wurtzite zinc oxide, pair made of a Na-on-Zn substitution and a S-on-O substitution, charge +3, atom: Na with 6 O at 2.17 to 2.51 Å, 4 Zn at 2.64 to 2.77 Å and 1 S at 2.65 Å, part of the defect
functional: HSE06 ΔSCF on r²SCAN geometries
remark: such values missed their lab check, which had only other elements
Na 1s XPS chemical shift vs. Na on the Zn site (q = -1): 3.01 eV